First-principles data

reaction WO2Cl2(g) + 3/8 (CH3)2NNH2(g) → W(s) + 3/4 CO2(g) + 3/8 N2(g) + 2 HCl(g) + 1/2 H2O(g)
functional: optB88-vdW//rev-vdW-DF2
remark: this method missed its lab check, putting depositions too far uphill
ZPE-uncorrected reaction energy (electronic energies only): 1.87 eV
reaction free energy at 200 °C with each gas at 1 bar: 0.27 eV
reaction free energy at 300 °C with each gas at 1 bar: -0.02 eV
reaction free energy at 400 °C with each gas at 1 bar: -0.31 eV

reaction Ru(PhEt)(chd)(g) + 35/6 O3(g) → Ru(s) + C6H6(g) + 8 CO2(g) + 9/2 H2(g) + 3/2 H2O(g), PhEt: ethylbenzene, chd: 1,3-cyclohexadiene
functional: optB88-vdW//rev-vdW-DF2
remark: this method missed its lab check, putting depositions too far uphill
ZPE-uncorrected reaction energy (electronic energies only): -43.25 eV
reaction free energy at 200 °C with each gas at 1 bar: -48.98 eV
reaction free energy at 300 °C with each gas at 1 bar: -50.05 eV
reaction free energy at 400 °C with each gas at 1 bar: -51.12 eV

the reaction Co(Me-amd)2(g) + 8/3 O3(g) → Co(s) + 4 CO2(g) + 4 HCN(g) + 7 H2(g), Me-amd: N,N'-dimethylacetamidinate
functional: optB88-vdW//rev-vdW-DF2
remark: this method missed its lab check, putting depositions too far uphill
ZPE-uncorrected reaction energy (electronic energies only): -13.21 eV
reaction free energy at 200 °C with each gas at 1 bar: -21.82 eV
reaction free energy at 300 °C with each gas at 1 bar: -23.29 eV
reaction free energy at 400 °C with each gas at 1 bar: -24.76 eV